compound & symmetry & case & method & remark & net magnetic moment μ [μ_B/atom] & expt. \\
\hline
AlFe & Pm-3m & +0.8% biaxial strain in the (111) plane & HSE06 & - & 1.16 & - \\
FeMgPd6 & P4/mmm & +2% biaxial strain in the (001) plane, other dimensions held & r2SCAN & - & 0.59 & - \\
HfZr3Co4Pt4In4 & P-43m & spins tetrahedral & HSE06 & - & 0.01 & - \\
cuprokalininite (Cr2CuS4) & - & started as Fd-3m & PBEsol & - & 0.72 & saturation moment per atom = 0.654 μB (normal spinel) \\
Y2Mo2O7 & Fd-3m & at 15 GPa & TM & - & 0.36 & - \\
AgAu3Ni8 & P-6m2 & on the lattice of Ni8AgIn3 & r2SCAN & - & 0.45 & - \\
UAl2 & Fd-3m & - & HISS & - & 1.06 & - \\
Fe3Pt & Cmmm & on the lattice of Fe3Ni & LDA & - & 1.64 & unstrained Fe3Pt (Cu3Au (L1_2) type, ordered, Pm-3m): saturation moment per atom = 2.2 μB (extrapolated to 0 K, magnetization) \\
stannite Ag2CoS4Sn & - & - & PBEsol & - & 0.36 & - \\
AuCoIr2Y2 & C2/m & - & LDA & - & 0.24 & - \\
Ag3Co3CuRh & P-4m2 & - & WC & - & 0.74 & - \\
Fe5Ga4Mn & P4/mmm & - & HSE06 & doubtful: the cell isn't fully relaxed & 1.83 & - \\